First-principles data

Calculations on AlInP2 on GaInAs2 at +0.25% strain, cation first with DFT-PBEsol yield a size of the barrier's strain of 3.77 %. Calculations on In2PAs on AlGa3Sb4 (ε = −0.4%) with anion-first stacking with DFT-PBEsol yield a size of the barrier's strain of 1.95 %. Calculations on cation-first Ga3InAs4 on +0.7% strained Ge with DFT-PBEsol yield a size of the barrier's strain of 0.902 %. With DFT-PBEsol, we obtain for InAs/Al2In2AsSb3 (cation first, ε = −1% in Al2In2AsSb3) a size of the barrier's strain of 1.23 %.